Compound & Symmetry & Case & Theory & Distance from the Re atom to its nearest neighbour, P (charge +1) [Å] & Displacement of the Re atom from the lattice site (charge +1) [Å] & Distance from the Re atom to its nearest neighbour, P (charge 0) [Å] & Displacement of the Re atom from the lattice site (charge 0) [Å] \\
\hline
zinc-blende boron phosphide & F-43m & Re replacing B & DD-RSH-CAM & 2.17 & 0.12 & 2.17 & 0.03 \\